r2SCAN gives monoclinic Ga8C [C2] a formation energy of 0.03 eV/atom.
HSE06+D3 gives rhombohedral molybdenum(III) bromide [R-3c] a formation energy of -0.67 eV/atom. In the lab, MoBr3 (phase not stated) shows a formation enthalpy of -284 kJ/mol (298 K).
r2SCAN gives rhombohedral BaCd2(AsO4)2 [R-3] a formation energy of -1.79 eV/atom.
r2SCAN gives tetragonal TaOsC [P4/nmm] a formation energy of -0.31 eV/atom.